{"compound": "IrSiTe3", "space_group": "R-3, #148", "method": "DFT-HSE06", "theoretical electronic band gap [eV]": 1.20}
{"compound": "Ag4P2O7", "space_group": "P1, #1", "method": "DFT-r2SCAN", "theoretical direct band gap [eV]": 1.58}
{"compound": "LuFeB4", "space_group": "Cmmm, #65", "method": "DFT-r2SCAN", "average volume per atom [Å³/atom]": 9.1}
{"compound": "Pb2CrI6", "space_group": "P-1, #2", "method": "r2SCAN+rVV10", "magnetic moment [Bohr magnetons per atom]": 0.00}
{"compound": "Li2MgGe", "space_group": "P6_3mc, #186", "method": "DFT-HSE06", "magnetic moment [Bohr magnetons per atom]": 0.00}
{"compound": "Na3BiCdO5", "space_group": "P-1, #2", "method": "DFT-r2SCAN", "average volume per atom [Å³/atom]": 12.7}
{"compound": "KCuSe4", "space_group": "P212121", "method": "DFT-r2SCAN", "average volume per atom [Å³/atom]": 26.3}
{"compound": "Cd2SeS", "space_group": "P3m1, #156", "method": "DFT-HSE06", "average volume per atom [Å³/atom]": 27.2}